## a-InGaZnO4 (low density, 5.24 g/cc), O atom (bonded to 2 In and 1 Ga at 1.84 to 2.25 Å), pristine, quenched model 2
r2SCAN with semicore states results
remark: such values missed their lab check; a learned potential made the glass
oxygen-17 quadrupolar coupling C_Q: 3.98 MHz